formula & symmetry & functional & result \\
\hline
L12 HfPt3 & Pm-3m, #221 & MS-PBEl & density of states N(E) averaged over approximately E_F ± 0.2 eV 0.057 states/eV per atom \\
Mg4Sb5As3 & P1 & PET-OMat-S (machine-learned potential) & transverse acoustic velocity v_T in polycrystalline form 1.881 km s⁻¹; elastic Debye temperature θ_D 195.6 K \\